With RPBE ΔSCF on r²SCAN+rVV10 geometries, we obtain for a C atom (in C9H15Pt; bonded to H, 2 C and Pt; one of 4 alike) of the adsorbed product of the step Pt(MeCp)Me3 → C9H15Pt* + H* (Pt(MeCp)Me3 dissociates at a C-H bond of the ring's methyl) on Ru(0001)-(2×2) with 0.25 ML of O in hcp sites (surface coverage 0.99 nm⁻²) (remark: its lab check passed, but had no case like this; the product may have lower forms) a C 1s binding energy (referenced to the Fermi level, calibrated to one measured line) of 284.57 eV. With r²SCAN+rVV10//rev-vdW-DF2, we obtain for atomic Al adsorbed on Al/Sc-terminated Al3Sc(111) precovered with 13.8 Al per nm² (1.16 nm² cell) (remark: the same calculation in rev-vdW-DF2 missed its lab check on clean surfaces) an E_f vs. bulk Al of 0.43 eV and a change in adsorption energy relative to the clean surface (positive = weaker binding) of 0.39 eV. With PBEsol + Landauer transport, we obtain for interstitial N at the asymmetric 52.2° grain boundary (3 -4 0)/(2 -11 10) (Σ75) in bcc Mo (site ranked 2 of 147 from the most stable by a learned potential, 0.67 solute atoms per nm²) (remark: the same calculation in r2SCAN missed its lab check on pure metals' clean boundaries) an excess specific resistance relative to the clean boundary of 0.020 fΩ m², an ASR (area-specific resistance) of 0.926 fΩ m², a mean electron reflectivity seen from the (3 -4 0) grain of 53.3 %, a mean electron reflectivity seen from the (2 -11 10) grain of 52.6 % and an area-normalized Landauer conductance of 0.5718 ×10¹⁵ S/m². With r2SCAN meta-GGA, we obtain for O-vacancy defect in an a-In-Ga-O film composition of In:Ga = 3:1 (atomic) (Fermi level at the conduction band edge, relative to ½O2) (remark: a learned potential made the glass; not checked against measurements) a sample-to-sample σ of the lowest-site formation energy plus long-range migration barrier, q = +2 of 0.19 eV. Calculations on dissociation of adsorbed CH3NH2 into CH3NH* and H* on Si-terminated NiSi2(111) with rev-vdW-DF2 yield a d_TS(N-H), breaking bond of 1.52 Å, a ν‡ (magnitude of the imaginary frequency, fixed slab) of 1291 cm⁻¹, a Bader charge on the adsorbate in the transition state (net) of -0.54 e and an E_ZPE(TS) − E_ZPE(IS) of -0.22 eV. With optB88-vdW//rev-vdW-DF2, we obtain for an adlayer of C6H6 on Mo/N-terminated β-Mo2N(001) (1.62 nm² cell) (remark: not checked against measurements; at best metastable in rev-vdW-DF2; a forced packing, past saturation) a mean energy of adsorption per adsorbed species at 3.1 nm⁻² (more negative = stronger binding, zero = unbound) of -1.39 eV and a mean energy of adsorption per adsorbed species at 3.7 nm⁻² (more negative = stronger binding, zero = unbound) of -0.40 eV. With LAK on r²SCAN geometries, we obtain for an O atom (neighbours Zn at 1.90 Å (which has 3 O), Zn at 1.93 Å (4 O), Zn at 2.01 Å (4 O), In at 2.16 Å (6 O); 3.43 Å from the defect) at an O vacancy (charge +1; the missing O was bonded to 1 In and 3 Zn; nearest metals Zn at 2.0 Å, Zn at 2.2 Å, In at 2.4 Å, Zn at 2.8 Å and Zn at 3.4 Å) in indium zinc oxide (amorphous, 1 In per 3 Zn) (remark: not checked against measurements; a learned potential made the glass; it may ionize in a larger cell; this form is never the stable one in HSE06) a contact hyperfine parameter for O-17 of -47.3 MHz, a ¹⁷O HFC tensor principal value of least magnitude of -38.0 MHz, a ¹⁷O hyperfine coupling A_yy (intermediate-magnitude principal value) of -38.3 MHz and a ¹⁷O hyperfine principal value (largest in magnitude) of -65.7 MHz. With r2SCAN meta-GGA, we obtain for an O atom (bonded to 1 In, 2 Ga and 1 Zn; 3.12 Å from the defect) at an O vacancy (charge +2; the missing O was bonded to 3 In; nearest metals In at 2.3 Å, In at 2.6 Å, In at 2.7 Å, Ga at 2.8 Å and Ga at 3.1 Å) in amorphous InGaZnO4 generated with a cooling rate of 3 K/ps (remark: not checked against measurements; a learned potential made the glass; without the cell's charged background, about 0.2 eV higher per unit of positive charge; with the core hole its sign may differ) an initial-state O 1s core-level shift (CLS) from the mean O binding energy in the defect-free film of 0.35 eV and an initial-state chemical shift of the O 1s XPS binding energy from the same atom's defect-free value of 0.36 eV. Calculations on polar orthorhombic Hf0.5Zr0.5O2 whose cation sites are 12.5% Al and 6.25% Si, with 3.12% of the O sites vacant to compensate (stress-free, Hf13Zr13Al4Si2O62 SQS supercell, one configuration) with HSE06 hybrid DFT (remark: not checked against measurements; the polar phase is strongly distorted) yield a ⟨ε_∞⟩ of 4.26. Calculations on HCO on Rh(111) with 4.0 preadsorbed C atoms per nm² (1.01 nm² surface supercell) with rev-vdW-DF2 yield a Bader charge on the adsorbate (net) of -0.29 e, an adsorption-induced work function shift Δφ of -0.15 eV and a largest harmonic frequency of the adsorbed species of 2916 cm⁻¹. With TASK, we obtain for O-vacancy defect near the interface of an amorphous Al2O3 film on amorphous InGaZn4O7 (within a-Al2O3, 3.0 Å beyond interface 2, first shell of 3 Al) (remark: one site in one model; shallow levels aren't counted; includes a wider rearrangement of the stack; a lower structure may be missing) an equilibrium charge state over the entire bandgap of amorphous InGaZn4O7 of 2 e. With r²SCAN+rVV10, we obtain for a free-standing (010) film of 2 cation layers cut from polar orthorhombic (Pca21) ZrO2 (polar axis c, with 2 × (O replaced by 2 F) on each face per 27 Å² cell) (remark: not checked against measurements; the film left that phase as it relaxed, and what it became depends on the search) an average bond length of 2-fold coordinated surface F of 2.12 Å, an average q_Bader of surface F bound to 2 cations of -0.75 e, an average bond length of 3-fold coordinated surface O of 2.08 Å and an average q_Bader of surface O bound to 3 cations of -1.29 e. Calculations on the reaction N-H* + AsH3 → N-AsH2* + H2 on amorphous Si3N4 with 4.3 NH2 and 4.3 NH per 100 Å² of surface (supercell area 1.16 nm², p_gas = 10 Pa) with transition-state theory on optB88-vdW//r²SCAN+rVV10 (remark: r2SCAN+rVV10 missed its lab check on sticking probabilities; its edge-sharing tetrahedra may be unusually reactive; one patch of a glass that a learned potential made; the saddle covers only part of the step; the slab has a lower form) yield a log10 of the site-normalized net reaction rate in s⁻¹ at 150 °C, with competing channels neglected of -21.2, a log10 of the site-normalized net reaction rate in s⁻¹ at 250 °C, with competing channels neglected of -17.1, a log10 of the site-normalized net reaction rate in s⁻¹ at 350 °C, with competing channels neglected of -14.3 and a log10 of the site-normalized net reaction rate in s⁻¹ at 450 °C, with competing channels neglected of -12.3. Calculations on Pd3In in Pm-3m with r²SCAN+SOC (remark: not checked against measurements) yield an areal ballistic conductance for transport normal to the (001) plane of 0.723 ×10¹⁵ S/m², an areal ballistic conductance for transport normal to the (110) plane of 0.742 ×10¹⁵ S/m², an areal ballistic conductance for transport normal to the (111) plane of 0.744 ×10¹⁵ S/m² and a direction-averaged specific Sharvin conductance of 0.734 ×10¹⁵ S/m². Calculations on the ligand transfer F* + SiCl4 → Cl* + SiFCl3, which hands Cl to the added Al atom (originally bonded to 5 F; already with 2 Cl in place of as many F) on α-AlF3(01-12) with one added AlF3 unit (1.92 nm² cell) with r²SCAN+rVV10 (remark: other bonds change too; the product has a lower form) yield a ZPVE correction to ΔE_rxn (separated products relative to separated reactants) of -0.01 eV. With r²SCAN with HSE06 band edges + a polaron self-interaction correction, we obtain for a magnesium-on-yttrium substitution in cubic Y2O3 in Ia-3 (24d Wyckoff site with 6 oxygen neighbors, average site–O distance 2.28 Å) (remark: a charge may not be stable; such peaks were too low in GaN; this method missed its lab check on levels) a luminescence band maximum for radiative capture of an electron by the defect with charge 0 of 3.21 eV. Calculations on the gas-phase dissociative electron attachment e⁻ + AsH2(iPr) → AsH(iPr)⁻ + H with ωB97M-V//ωB97X-D3(BJ) (remark: not checked against measurements) yield a thermodynamic energy threshold E_thr at 0 K of 2.04 eV. With ωB97X-D3(BJ), we obtain for gaseous MoCl(CO)2⁺ (triplet, cation of: dicarbonylchloromolybdenum) (remark: a ground state's spin is unsure) a q_Hirshfeld(Mo) of 0.79 e, a q_Hirshfeld(Cl) of -0.04 e, a Hirshfeld charge on each CO ligand of 0.12 e, a Mo Hirshfeld spin population of 1.57, a Cl Hirshfeld spin population of 0.23 and a Hirshfeld spin per CO of 0.10. Calculations on gaseous CBrI3 (name: bromotriiodomethane) with binary-encounter-Bethe (BEB) theory on Hartree-Fock orbitals with an ωB97M-V threshold (remark: not checked against measurements) yield a total electron impact ionisation cross-section at 70 eV of 20.5 Å², a total electron impact ionisation cross-section at 100 eV of 18.9 Å², a total electron impact ionisation cross-section at 200 eV of 13.8 Å², a total electron impact ionisation cross-section at 500 eV of 7.63 Å² and a total electron impact ionisation cross-section at 1000 eV of 4.51 Å². With LAK on r²SCAN geometries, we obtain for an O atom (bonded to 4 In; 2.70 Å from the defect) at interstitial H (charge -1; as a hydroxyl; nearest metals Zn at 2.5 Å, In at 2.6 Å, In at 2.7 Å, Zn at 2.8 Å and In at 2.8 Å) in indium zinc oxide (amorphous, 1 In per 1 Zn) (remark: such values missed their lab check; a learned potential made the glass; it may ionize in a larger cell; metals trap two of the electrons, and in HSE06 such forms are almost never as stable as charge +1; includes a lasting rearrangement of the glass) a ¹⁷O QCC (C_Q) of -2.84 MHz. With r²SCAN + Boltzmann transport with a constant relaxation time, we obtain for ZrAu4 in Pnma (after r2SCAN structural relaxation, unit cell with b < a < c) (remark: this method missed its lab check on Hall coefficients for a constant mean free path) a 295 K ordinary Hall coeff. (low field, B along a, − for electrons, + for holes) of -7.15 ×10⁻¹⁰ m³/C, a 295 K ordinary Hall coeff. (low field, B along b, − for electrons, + for holes) of -7.50 ×10⁻¹⁰ m³/C, a 295 K low-field ordinary Hall coefficient (B along c, electrons negative, holes positive) of -4.30 ×10⁻¹⁰ m³/C and a direction-averaged ordinary low-field Hall coefficient R_H at 295 K (negative for electrons) of -6.32 ×10⁻¹⁰ m³/C. With HSE06 hybrid DFT, we obtain for Sb on Se's site in gamma-InSe in R3m (on the 3a site with 3 In neighbours at a mean 2.65 Å) a r_min(Sb–In), charge state q = 0 of 2.76 Å, a displacement of Sb from the lattice site in charge state 0 of 0.32 Å, a r_min(Sb–In), charge state q = -1 of 2.76 Å and a displacement of Sb from the lattice site in charge state -1 of 0.41 Å. Calculations on the gas-phase reaction of W(CO)5 with Si2H6 giving the oxidative-addition product W(SiH3)2(CO)5 with PBE0-D3(BJ)//ωB97X-D3(BJ) (remark: the same calculation in ωB97M-V missed its lab check on transition metals' reaction enthalpies; the bond is only partly broken in the product) yield a reaction enthalpy ΔH_r (298 K) of -89.4 kJ/mol. Calculations on the lithium interstitial in HfZrO4 in Pc (atomically ordered alloy, minimum-energy site along the migration pathway) with HSE06 hybrid DFT (remark: a rival form or path lies close; not checked against measurements) yield a relaxation volume ΔV_rel of the +1 charge state, Fermi energy at the valence band edge of 5.1 Å³ and a defect relaxation volume in charge state +1 at E_F = E_CBM of 6.8 Å³. Calculations on IrO(CH2CHCHCH2)* dissociation to Ir(CH2CHCHCH2)* + O* at the (211) surface of iridium with rev-vdW-DF2 (remark: the barrier may be far too high, as the path may not begin at the reactant's lowest pose) yield a d_TS(Ir-O), breaking bond of 2.41 Å, a ν‡ (magnitude of the imaginary frequency, fixed slab) of 150 cm⁻¹, a Bader charge on the adsorbate in the transition state (net) of -0.72 e and an E_ZPE(TS) − E_ZPE(IS) of -0.03 eV. With RPBE + transition-state theory with a kT/h prefactor, we obtain for a Si dangling bond (backed by three C) near the interface of SiO2 on the polar faces of 4H-SiC (model 3) (0.6 Å into the 4H-SiC from interface 1, the Si face, (0001), of 4H-SiC against SiO2, total charge 0, reaction: Si• + H2 → Si-H + H) (remark: one path at one site in one model; the released atom ends up bonded, not free; the same calculation in HSE06 missed its lab check) a log10(k_rev/s⁻¹) with zero-point energy correction at 125 °C of -8.4 and a log10(k_rev/s⁻¹) with zero-point energy correction at 400 °C of 0.6. With GGA-PBEsol, we obtain for SiO2 in P3121 (α-quartz structure, in uniaxial strain normal to (10-10), lateral lattice held) a true stress in tension at 1.2% strain of 0.81 GPa, a true stress in tension at 3% strain of 2.06 GPa, a true stress in tension at 6% strain of 4.90 GPa, a true stress in tension at 7.5% strain of 7.15 GPa, a true stress in tension at 9% strain of 9.55 GPa and a true stress in tension at 12% strain of 15.0 GPa. With RPBE, we obtain for substitutional Cl on Al sites at the NiAl(110)/3C-SiC(111) interface (Si-terminated SiC) (area per solute 1.16 nm², supercell with 10:14 surface cells, rotation angle 10.9°, in-plane strains in SiC of 1.4% and -0.6%) (remark: the same calculation in r2SCAN missed its lab check; an idealized interface, with no sites tried inside the SiC; includes a transfer of charge that parted faces wouldn't have) a solute-induced change in the work of separation per solute atom in the Rice-Wang model, solute on the SiC side after fracture (negative = embrittling) of -2.35 eV. With HSE06 on r²SCAN+rVV10 geometries, we obtain for the 2D heterojunction of monolayer SnS2 and polar α-In2Se3-structured monolayer Ga2Se3 (commensurate 1×1 on 1×1 cell with the polar layer strained, its dipole moment away from SnS2, contact on its octahedrally coordinated side) (remark: not checked against measurements) a valence band offset (VBO) of SnS2 measured upward from the polar layer's valence band edge of -1.047 eV, an E_v of SnS2 (vacuum level below the polar layer set to zero) of -5.976 eV, a conduction band discontinuity, E_c(SnS2) − E_c(polar layer) of -0.368 eV and a vacuum-aligned CBM of SnS2 (vacuum reference below the polar layer) of -3.515 eV. Calculations on the reaction of adsorbed NH3 with adsorbed I to form adsorbed NH2 and adsorbed HI on the Al-terminated (001) surface of θ-phase CuAl2 with harmonic transition-state theory on RPBE//rev-vdW-DF2 (remark: the barrier may be too low, as DFT didn't follow the whole path; a lower minimum lies just before the saddle) yield a log10 k_fwd (s⁻¹ per site, unit coverages) at 200 °C of -2.2, a log10 k_fwd (s⁻¹ per site, unit coverages) at 300 °C of 0.7 and a log10 k_fwd (s⁻¹ per site, unit coverages) at 400 °C of 2.8. With HSE06-D3//r²SCAN+rVV10, we obtain for adsorbed HF on an unsupported WS2 monolayer (not dissociated, surface concentration 0.72E14 cm-2) (remark: not checked against measurements) an adsorption energy (negative if bound) of -0.16 eV. With r²SCAN+rVV10, we obtain for rock salt-type GaN:Mg,Zr (4.17% Mg, 4.17% Zr, relative to all cations) (stress-free, Ga44Mg2Zr2N48 SQS supercell, one configuration) (remark: this method missed its lab check) an energy referenced to the wurtzite polymorph of 758.1 meV per formula unit.